Calculated properties

[EAM (force field)] CoPd3Ni4 (I4/mmm): compression modulus = 154 GPa